tetragonal BaSnN2 (barium tin nitride) in P4/nmm by r2SCAN meta-GGA -> computed lowest direct band-gap energy E_dir 0.417 eV
monoclinic Ba2LaTaO6 (barium lanthanum tantalum oxide) in C2/m, biaxial ε∥ = -2%, (001) plane by HSE06 hybrid DFT -> computed lowest direct band-gap energy E_dir 5.251 eV